Calculated properties

## AlN:Ca,Si (16.7 and 16.7 cat%, respectively), layered hexagonal structure with the layers fixed flat, clamped to the wurtzite phase's (0001) plane at -1% biaxial strain, one quasi-random Al32Ca8Si8N48 cell
r2SCAN+rVV10 results
average Bader charge of Al: 2.49 e
average Bader charge of Ca: 1.41 e
average Bader charge of Si: 3.12 e
average Bader charge of N: -2.42 e